crystal; space group; method; elastic constant C44 [GPa]; Poisson's ratio (Hill average); longitudinal speed of sound in a polycrystal [km/s]; transverse speed of sound in a polycrystal [km/s]; elastic Debye temperature [K]
ordered Zn0.6Hg0.4Te; #160; Stillinger-Weber (force field); 14.47; 0.338; 3.276; 1.621; 173.6